Calculated properties

Task: estimate the r2SCAN+rVV10 result for a free-standing (-111) film of 6 cation layers cut from monoclinic (P21/c) ZrO2 (bare, doped with 1 Mg for Zr and 1 O vacancy per 44 Å² cell, dopants in the second cation layer) (remark: not checked against measurements; includes a move of the O vacancy to the surface).
Answer: mean effective coordination number (ECoN) of Mg 6.1, average Mg–ligand distance in the first coordination shell 2.172 Å, mean net atomic charge of Mg from Bader analysis 1.72 e, nearest oxygen vacancy–magnesium distance 4.68 Å and mean per-bond change in bond vector at large distances from the dopants 0.05 Å